Simulation summary

Q: What does PBE0@PBE give for rhombohedral ordered RuGe0.75Si0.25 (space group R3) (-1.5% biaxial strain in the (0001) plane) (remark: doubtful: the step to a band edge, which was taken from another method's bands, may not hold here)?
A: The calculated E_g is 0.74 eV.

Q: What does GGA-PBE give for cubic calcium iron hydride (Ca2FeH6) (space group Fm-3m)?
A: The calculated E_g is 1.42 eV.

Q: What does r²SCAN give for rhombohedral Y3Sc4N7 (space group R3m)?
A: The calculated E_g is 0.36 eV.

Task: estimate the r²SCAN result for trigonal Nb3CO2 (space group P-3m1) (on the lattice of Nb3CN2).
Answer: calculated E_g 0.00 eV

Q: What does r²SCAN give for rhombohedral Ni3Cu3Al2 (space group R3m) (at 3 GPa)?
A: The calculated E_g is 0.00 eV.

Task: estimate the HSE06@PBE result for fluorite-type silica.
Answer: calculated E_g 3.29 eV
Experimentally, SiO2 (quartz, P3121) has a band gap of 9.0 eV (approximate).

Task: estimate the WC result for orthorhombic CSi3O8 (space group Cmmm).
Answer: calculated E_g 1.96 eV

Task: estimate the HSE06@PBE result for zinc-blende AlP (space group F-43m).
Answer: calculated E_g 2.35 eV
Experimentally, it has a band gap of 2.42 eV (298 K).